Computed values

Mg3Li9Ge4 in Pmm2 / PBE / net magnetic moment: 0.0 μB/atom
CaLi2F4 in P4/nmm / r2SCAN / net magnetic moment: 0.0 μB/atom